{"formula": "BiSc3O6", "sg": "R-3, no. 148", "xc": "DFT (r2SCAN)", "average volume per atom [Å³/atom]": 13}